When quartz-type boron phosphate is calculated with r²SCAN, the E_f is -2.45 eV per atom.
When triclinic ordered In0.5Ga1.5Se3 (space group P1, #1) is calculated with r²SCAN, the E_f is -0.70 eV per atom.
We ran r²SCAN on orthorhombic ZnBeSi2O6 (space group C222, #21) and found that its E_f is -2.64 eV per atom.
We ran r2SCAN+rVV10 on CaIn2Te (space group P4/mmm) and found that its E_f is -0.87 eV per atom.
We ran r²SCAN on tetragonal PtGeO4 (space group I4_1md, #109) and found that its E_f is -1.22 eV per atom.
When cubic LiPtBi (space group F-43m, #216) is calculated with r²SCAN, the E_f is -0.47 eV per atom.
We ran PBE on orthorhombic SrMgCd2 (space group Cmcm, #63) and found that its E_f is -0.22 eV per atom.
We ran r²SCAN on rhombohedral NaAgF2 (space group R-3m, #166) and found that its E_f is -2.03 eV per atom.
In the lab, Fe2P (P-62m) shows a formation enthalpy of -161 kJ/mol (298 K). When hexagonal diiron phosphide (space group P-62m, #189) is calculated with PBE, the E_f is -0.47 eV per atom.
When hexagonal Lu2IrSiTe (space group P6_3/mmc, #194) is calculated with r²SCAN, the E_f is -1.30 eV per atom.
When trigonal SbSe2 (space group P-3m1, #164) is calculated with PBEsol, the E_f is -0.16 eV per atom.
When orthorhombic GaSeCl (space group Pnnm, #58) is calculated with r2SCAN+rVV10, the E_f is -1.04 eV per atom.
When monoclinic RbTlBi2S4 (space group C2, #5) is calculated with r²SCAN, the E_f is -0.65 eV per atom.
We ran r²SCAN on ThRe2B2C (space group Immm) (no spin) and found that its E_f is -0.33 eV per atom.
We ran HSE06+D3 on GeH (space group P63/mmc) and found that its E_f is 0.15 eV per atom.
When CaVO2N (space group P4mm) is calculated with r²SCAN, the E_f is -2.37 eV per atom.
When orthorhombic NaLa(CO3)2 (space group Pmc2_1, #26) is calculated with r²SCAN, the E_f is -2.28 eV per atom.
When cubic LiLuAl2 (space group Fm-3m, #225) is calculated with r²SCAN, the E_f is -0.23 eV per atom.
We ran r²SCAN on rhombohedral KNi3GaS2 (space group R-3m, #166) and found that its E_f is -0.59 eV per atom.
When rhombohedral Li2CdMnF6 (space group R3, #146) is calculated with r2SCAN+U, the E_f is -2.88 eV per atom.
When orthorhombic tin(II) chloride fluoride (space group P2_12_12_1, #19) is calculated with r2SCAN+rVV10, the E_f is -1.84 eV per atom.
We ran r²SCAN on Ti3Rh5 (space group P21/m) and found that its E_f is -0.83 eV per atom.
We ran r2SCAN+rVV10 on orthorhombic gallium antimonate (space group Cmmm, #65) and found that its E_f is -1.87 eV per atom.
When monoclinic Cs2SiTe3 (space group C2/m, #12) is calculated with r²SCAN, the E_f is -0.86 eV per atom.